First-principles data

outward diffusion of H at the Pd(111) surface, the most weakly bound atom of an adsorbed layer of 15.1 H atoms/nm² (9 per cell), with the others left on the surface, from its most stable site 2.15 to 4.3 Å deep to that up to 2.15 Å deep by rev-vdW-DF2 (remark: not checked against measurements) → effective barrier for the overall process, ZPE not included 0.17 eV, zero-point energy correction to the barrier 0.11 eV, pre-exponential factor k0 of the rate coefficient at 300 °C 2.2e+12 s⁻¹
bare siloxane-reconstructed α-quartz SiO2(0001), etch step (*O)2SiF2 + HF(g) + NH3(g) → (*O)SiF3 + *OH + NH3(g) (HF breaking the Si-O back bond, with NH3 as the proton's relay; once the site has reacted with 2 HF), 1.44 nm² cell by rev-vdW-DF2//r2SCAN+rVV10 (remark: r2SCAN+rVV10 missed its lab check on barriers; a barrierless path may exist; a better way to the gas may need less; a higher saddle may lie on the way; the saddle covers only a later part of the step) → largest forward energy span between any two states of the reaction profile, including desorption 1.03 eV